Task: estimate the r²SCAN result for Ca4Al3Sn (Pmm2).
Answer: lightness in the CIE L*a*b* color space 74, a* 7, CIE b* 4 and chroma (C*<sub>ab</sub>) 9